Computed values

formula  system  functional  remark  result
α-cristobalite SiO2(101) with a single-silanol density of 4.9 nm⁻²  reaction O-BF2* + H2O → O-BF(OH)* + HF (co-reactant's ligand exchange; following O-H* + BF3 → O-BF2* + HF; the grafted B is bonded to one O of the surface), 1.63 nm² cell  HSE06-D3(BJ)//r2SCAN+rVV10  r2SCAN+rVV10 missed its lab check on barriers  activation barrier (from the adsorbed state) 0.81 eV; transition-state energy (relative to the separated reactants) -0.10 eV; reverse barrier (from the adsorbed products) 0.36 eV; overall barrier (largest rise from any state to a later one, desorption included) 0.94 eV
hydroxyl-covered α-Al2O3(0001) surface bearing 15.3 bridging OH groups nm⁻²  reaction O-AlMe(OiPr)* + H2O2 → O-Al(OMe)(OiPr)* + H2O (oxidant's insertion; following O-H* + AlMe2(OiPr) → O-AlMe(OiPr)* + CH4; the grafted Al is bonded to one O and one OH of the surface), 1.37 nm² cell  r2SCAN+rVV10  not checked against measurements  activation barrier (from the adsorbed state) 0.53 eV; transition-state energy (relative to the separated reactants) -0.49 eV; reverse barrier (from the adsorbed products) 4.23 eV; overall barrier (largest rise from any state to a later one, desorption included) 0.74 eV
H-passivated Ge(001)-(2×1)  reaction GaCH3(g) + H* → GaH(CH3)* (insertion in a surface bond) at a surface Ge atom, 2.56 nm² cell  rev-vdW-DF2//r2SCAN+rVV10  not checked against measurements; a lower path may exist  activation barrier (from the adsorbed state) 0.59 eV; transition-state energy (relative to the separated reactants) 0.06 eV; reverse barrier 1.27 eV
a-Si3N4 with coverages of 4.3 nm⁻² for F and 4.3 nm⁻² for NH  etch step (*N)3SiF + Cl(g) → (*N)2SiClF + *N• (Cl• breaking the Si-N back bond, from the Si side), at a site with one Si that starts bonded to F at 1.58, N at 1.73, N at 1.77 and N at 1.80 Å, whose 1.80 Å bond breaks, 1.16 nm² cell  RPBE//r2SCAN+rVV10  r2SCAN+rVV10 missed its lab check on barriers; a barrierless path may exist; a lower path may exist; for an etchant aimed at that atom, though a free one may go elsewhere; its edge-sharing tetrahedra may be unusually reactive; one patch of a glass that a learned potential made; one site of one small amorphous model; semilocal DFT tends to lower or remove radicals' barriers; the surface is metastable, as it has a lower form  activation barrier (from the adsorbed state) 0.29 eV; reverse barrier 1.31 eV